harmonic transition-state theory on rev-vdW-DF2 run on step RhO(L)* → Rh(L)* + O* on Rh(111) (L = N,N'-dimethylacetamidinate), Me-amd: N,N'-dimethylacetamidinate (remark: this method missed its lab check on barriers) finished: log10 of the rate constant of the forward reaction in s⁻¹ at 200 °C = 9.0, log10 of the rate constant of the forward reaction in s⁻¹ at 300 °C = 9.8, log10 of the rate constant of the forward reaction in s⁻¹ at 400 °C = 10.3, log₁₀(k_−1/s⁻¹), reverse step, per site with θ = 1 for each reacting adsorbate, T = 300 °C = 11.1
r2SCAN run on W [Im3̄m], freestanding 4.04 nm thick membrane with (110) surface orientation, made, 18 ML thick finished: density of states at the Fermi level = 0.435 states/(eV atom)
RPBE//r²SCAN+rVV10 run on hydroxylated α-cristobalite SiO₂(101) with 4.9 single silanols per nm², reaction O-H* + SiMe3Cl + H2O → O-SiMe3* + HCl + H2O (first ligand exchange), 1.63 nm² supercell (remark: r2SCAN+rVV10 missed its lab check on barriers) finished: surface reaction barrier from the adsorbed reactant, E_act = 1.49 eV, E_TS − E(separated reactants) = 1.28 eV, reverse barrier height with respect to an intermediate = 1.08 eV
r²SCAN+rVV10 run on one Pt atom on defective free-standing monolayer 1H-MoS₂ (a single V_S in the upper face) under 2% biaxial tension, adsorption minimum, atom coming from beneath the sheet finished: Bader charge of Pt = 0.09 e, site-projected moment of Pt (Hirshfeld scheme) = 0.00 μ_B, total magnetic moment = 0 μ_B, distance of closest approach between Pt and S atoms = 2.26 angstrom, distance of closest approach between Pt and Mo atoms = 2.65 angstrom
r²SCAN ΔSCF on r²SCAN+rVV10 geometries run on clean α-Al₂O₃(0001) surface, C atom (in C3H5O2; bonded to 2 O and C) of reacted EtCOOH (split into C3H5O2 (on Al) and H (on O)), coverage = 0.73/nm2 (remark: not checked against measurements; other products may be lower; less sure, as electrons probably drifted into a level that the hole pulls down) finished: core-level C 1s binding-energy shift (relative to C bonded to 2 O and C in gaseous EtCOOH) = -1.18 eV, final-state (screening) part of the C 1s shift (relative to C bonded to 2 O and C in gaseous EtCOOH) = -1.37 eV
harmonic transition-state theory on rev-vdW-DF2 run on dissociation of adsorbed CH₃CCHCCH₂ into adsorbed CH₃CCHCCH and H on the Co/Si-terminated CoSi(100) surface (remark: this method missed its lab check on barriers) finished: log10 of the rate constant of the forward reaction in s⁻¹ at 200 °C = 10.8, log10 of the rate constant of the forward reaction in s⁻¹ at 300 °C = 11.2, log10 of the rate constant of the forward reaction in s⁻¹ at 400 °C = 11.5, log₁₀(k_−1/s⁻¹), reverse step, per site with θ = 1 for each reacting adsorbate, T = 300 °C = 9.8
r²SCAN+rVV10 run on freestanding HfO₂ membrane with (011) faces and 7 cation layers, derived from the monoclinic P21/c polymorph, clean surface (remark: the same calculation in HSE06 missed its lab check; the k-mesh can miss a band edge) finished: E_vac − E_VBM(bulk) on the side with the higher vacuum level = 6.86 eV, bulk-referenced IP of the surface with the lower vacuum energy = 6.37 eV
ωB97M-V//ωB97X-D3(BJ) run on CF₂CN⁻ formation from gaseous C₂F₅CN by electron-induced dipolar dissociation with loss of CF₃⁺, parent molecule: pentafluoropropionitrile (remark: not checked against measurements) finished: thermodynamic threshold energy at 0 K = 10.67 eV
ωB97M-V//ωB97X-D3(BJ) run on gas-phase dissociation SiBr(NMe2)3⁻ → Si(NMe2)3 + Br⁻ (remark: not checked against measurements; the ion is at best metastable; a dipole-bound anion wouldn't show in this basis) finished: energy of dissociation at 0 K = 0.47 eV
LDA on r²SCAN+rVV10 geometries run on the 180° domain wall on (10-10) in wurtzite Al0.583In0.417N, the zigzag inversion boundary IDB*, one random arrangement of 216 sites (remark: not checked against measurements) finished: wall energy = 258 mJ/m²
HSE06 on r²SCAN geometries run on W-doped InGaZnO₄ (R3m, 11.1% of In sites substituted, 1.4×10²¹ cm⁻³), Ga and Zn on separate crystal planes, periodically arranged neutral dopants, cell fixed to the undoped r2SCAN one, site point group m, spin-orbit interaction omitted (remark: not checked against measurements; dopant states pin the Fermi level, so the carrier count is an estimate) finished: W character of the CBM = 13 %, energy of the minority-spin conduction band edge relative to the majority-spin edge = 0.206 eV
PBEsol at r²SCAN's lattice run on Si-I, nearest-neighbor Au_{Si}–Hᵢ pair, charge -1, C1 but nearly Cs symmetry, local vibrational mode: the only one, mainly a stretch of Au-H finished: harmonic frequency calculated in the 64-atom host supercell with one k-point = 1787 cm^-1
r²SCAN+rVV10 run on HfSiO₄ (amorphous), reaction Hf-O + NH3 → Hf-NH2 + H-O of one molecule with one Hf-O bond, scission of a representative 2.16 Å bond, with 7 O around the attacked hafnium and 3 Hf around the leaving oxygen, whose other bonds lie 90° and 147° from it (remark: not checked against measurements; a learned potential made the glass; other bonds change too; the search is unsure in glasses with a metal) finished: energy of the molecular precursor state relative to the gas-phase molecule plus the empty glass = -0.92 eV
r2SCAN run on zincite (OZn), S_{O}, in the q = 0 charge state finished: Zn Bader charge (mean of 3 atoms, 2.2 Å from defect centre) = 1.19 e, Bader partial charge q on one zinc atom lying 2.3 Å from the defect center = 1.20 e, Bader partial charge q on one zinc atom lying 3.2 Å from the defect center = 1.29 e, O Bader charge (mean of 10 atoms, 3.3 Å from defect centre) = -1.27 e, Bader partial charge q on one zinc atom lying 3.8 Å from the defect center = 1.28 e, Bader partial charge q on one oxygen atom lying 5.2 Å from the defect center = -1.28 e
r2SCAN run on amorphous In-Ga-Zn oxide (In:Ga:Zn = 3:1:2), Zn atom (bonded to 4 O; to 5 O without the defect; 3.53 Å from the defect) at an O vacancy (charge +2; the missing O was bonded to 2 In and 1 Ga; nearest metals In at 2.2 Å, In at 2.5 Å, Ga at 3.0 Å, Ga at 3.1 Å and In at 3.3 Å) (remark: such values missed their lab check; a learned potential made the glass; includes a lasting rearrangement of the glass) finished: C_Q (e²qQ/h) of ⁶⁷Zn = -27.4 MHz, quadrupolar asymmetry = 0.59
LC-ωPBE-D3(BJ)/SMD//B3LYP-D4 run on oxidation of the Si–H bond in the silicon cluster model Si(SiH₃)₂F–H by aqueous H₂O₂, multistep oxidation in 1 M etchant with 3 extra explicit solvent waters (remark: this method missed its lab check; in ωB97M-V/SMD it lies below a neighboring minimum, so is no barrier from that side) finished: first transition-state free energy with respect to infinitely separated reactants (silicon–oxygen bond formation and hydrogen transfer, 25 °C) = 33.3 kJ mol⁻¹